Simulation summary

According to r²SCAN+rVV10, Ga7AsN8 (Cm) has a shear modulus of 78 GPa and a Young's modulus of 187 GPa.
According to r2SCAN, a (112̄4)-oriented surface of TiBeGe (titanium beryllium germanide) (P6₃/mmc) has a surface energy of 1.8 J/m².
At the r²SCAN+rVV10, for the best-conducting or the mean polarisation level, Y₁₅Bi₄Mg₅AsSe₁₅ (P4/mmm) (wavelength: 555, thickness: 200) (remark: above a zero of ε1 at 1.86 eV that is too damped to count) shows an energy of the lowest plasmon for the best-conducting or the mean polarisation of 15.87 eV.
According to phonons at Γ and the response to a field (r²SCAN), AgAu₃O₆ (silver gold oxide) (P1) (temperature: 900, bands: hse06, carriers: electrons, doping: 19) has a static permittivity, as AMSET was given it of 10.7 and a polar phonon's effective energy of 57 meV.
According to r²SCAN+rVV10, the (110) surface of Sc2Zr2O (Fd-3m) has a surface energy of 1.3 J/m².
At the r2SCAN level, Ca2Al2SnSi6O18(OH)2·2H2O (P21/c) shows a free path beyond which half of the heat is carried at 300 K by the Boltzmann equation in r2SCAN of 27.3 nm and a share of the heat-carrying phonons' scattering that is by four-phonon collisions at 300 K by the Boltzmann equation in r2SCAN of 15.0 %.
According to r2SCAN, LiGa3Al6SnAs10 (R3m) has a net moment of 0.0 μB per atom.
At the HSE06 with spin-orbit coupling where it matters, at 300 K level, CdZn₂BeTe₄ (cadmium zinc beryllium telluride) (P4̄m2) (carriers: both) shows a density-of-states mass of the electrons in HSE06 of 0.14 mₑ and a density-of-states mass of the holes in HSE06 of 0.35 mₑ.